DFT results

Crystal & Case & Method & Remark & Result \\
\hline
2×1-reconstructed Si(100) with both atoms of each dimer terminated by one H apiece & reaction Si-H* + SiH3Cl → Si-SiH3* + HCl, cell footprint 1.18 nm² & HSE06-D3(BJ)//r²SCAN+rVV10 & r2SCAN+rVV10 missed its lab check on barriers & Ea from the adsorbed state 1.83 eV; TS energy relative to separated reactants 1.44 eV \\
hydroxylated α-cristobalite SiO₂(101) with 4.9 single silanols per nm² & reaction O-SiH3* + H2O + H2O → O-SiH2(OH)* + H2 + H2O (co-reactant's ligand exchange; following O-H* + SiH3(NiPr2) → O-SiH3* + HNiPr2; the grafted Si is bonded to one O of the surface), cell cross-section 1.63 nm² parallel to the surface & r²SCAN+rVV10 & this method missed its lab check on barriers; a higher saddle may lie on the way & activation barrier from the adsorbed state 1.27 eV; transition state energy with respect to the isolated reactants -0.17 eV; reverse activation energy from the adsorbed products 1.65 eV \\